Rb31RaAcTi7O32 (P1) was studied in r2SCANh, where its formation energy equals -2.2 eV per atom. Within HSE06 hybrid DFT, Sr8Zn15PdO24 (Pmm2) (no spin) is found to have a formation energy of -1.8 eV per atom. Within r2SCAN+rVV10, Ba2PdGeSi2 (Pmm2) is found to have a formation energy of -0.7 eV per atom. NaInS2 (R-3m) was studied in r2SCAN meta-GGA, where its formation energy equals -1.1 eV per atom. RbNa2 (P6/mmm) was studied in r2SCAN meta-GGA, where its formation energy equals 0.0 eV per atom. NaLiCa2Mn2V4(PO4)6 (P1) was studied in r2SCAN+U, where its formation energy equals -2.6 eV per atom. CoFe4Te4 (Pmm2) was studied in r2SCAN meta-GGA, where its formation energy equals -0.1 eV per atom. TaAgAl (P2/m) was studied in r2SCAN meta-GGA, where its formation energy equals -0.2 eV per atom. NdBi15SbOSe10 (Pm) was studied in r2SCAN+rVV10, where its formation energy equals -0.5 eV per atom. Within r2SCAN+rVV10, Cs2TiTe3 (Cmcm) is found to have a formation energy of -1.2 eV per atom. Within r2SCAN+rVV10, Bi2ZnF12 (R-3) is found to have a formation energy of -2.1 eV per atom. Within DFT (PBEsol), NaPd3AsP5 (C2/c) is found to have a formation energy of -0.5 eV per atom. Within r2SCAN meta-GGA, Zr6Cu3P8 (Pm) is found to have a formation energy of -1.1 eV per atom. Ta2NiS6 (C2/m) was studied in r2SCAN+rVV10, where its formation energy equals -1.0 eV per atom. Within r2SCAN meta-GGA, TaWMoRe (F-43m) is found to have a formation energy of -0.1 eV per atom. AlVO4 (P3121) was studied in r2SCAN+U, where its formation energy equals -2.8 eV per atom.